Calculations on orthorhombic molybdenum diiodide (MoI2) (Cmce, No. 64) with HSE06+D3 yield a spin moment of molybdenum of 0.00 μB.